Ga16Al16As31P (Fmm2) was studied in r2SCANh, where its magnetization M equals 0.00 μ_B/atom.

Within r2SCAN, Fe2P-type Pd2Ge(11-21) is found to have an E_ad of H using r²SCAN of -0.52 eV, an E_ad of S using r²SCAN of -1.077 eV and a difference in adsorption energies (H minus S) at the r²SCAN level of 0.55 eV.